DFT results

formula, symmetry, system, functional, remark, result
ordered Si0.5Ge0.5, P-3m1, uniaxial [0001] strain of -1.5%, DFT-PBEsol, -, orientationally averaged effective hole mass (harmonic average) 0.177 m_e; E(ε) − E(0) 2.668 meV atom⁻¹; σ_uniaxial (tensile > 0) -2.629 GPa
YSc3In3N7, R3m, -, BLYP, -, orientationally averaged effective hole mass (harmonic average) 0.437 m_e
ScBAlN3, P3m1, -, rev-vdW-DF2, doubtful, orientationally averaged effective hole mass (harmonic average) 0.731 m_e
HfSi3O8, Fmm2, -, DFT-r2SCAN, doubtful, orientationally averaged effective hole mass (harmonic average) 1.870 m_e
MgZrO3, Cmcm, -, DFT-PBEsol, -, orientationally averaged effective hole mass (harmonic average) 1.038 m_e
HfTi3O8, C222, -, DFT (LDA), doubtful, orientationally averaged effective hole mass (harmonic average) 2.335 m_e
HfZrO3Te, Pmm2, -, DFT-PBEsol, doubtful, orientationally averaged effective hole mass (harmonic average) 2.013 m_e
ordered As2Se1.5S1.5, -, "2D sheet, uniaxial strain of +1% parallel to the shortest primitive vector", DFT-PBEsol, -, orientationally averaged effective hole mass (harmonic average) 0.544 m_e; E(ε) − E(0) 0.094 meV atom⁻¹; 2D uniaxial stress σ (positive in tension) 0.091 N/m
Pb3ZrTi2O9, Pmm2, (010)-plane biaxial strain: +1%, DFT (LDA), -, orientationally averaged effective hole mass (harmonic average) 0.481 m_e; E(ε) − E(0) 1.364 meV atom⁻¹; direction-averaged in-plane stress σip (positive for tension) 1.965 GPa
SnCSi2O8, Imm2, -, mBJ, doubtful, orientationally averaged effective hole mass (harmonic average) 1.892 m_e
MgZn2Se3, Imm2, -, RPBE, -, orientationally averaged effective hole mass (harmonic average) 0.345 m_e
Sr3MgPtO6, R-3c, uniaxial [1-100] strain of -1.6%, DFT (LDA), doubtful: the differences between the cells may be largely numerical noise or rounding, orientationally averaged effective hole mass (harmonic average) 1.675 m_e